DFT-PBEsol run on tetragonal Hf₅MoRu₄ (P4/mmm), (101) slab, 6.3-Å-thick slab finished: E_surf = 2.98 J/m^2
rVV10 run on NbWSe4 (Pm) finished: near-Fermi-level density of states (DOS, window half-width ≈ 0.4 eV) = 0.506 states/eV per atom